| crystal | symmetry | theory | net spin moment [μ_B/atom] |
|---|---|---|---|
| MnVS3 | P2_1/m, no. 11 | DFT (r2SCAN) | 0.00 |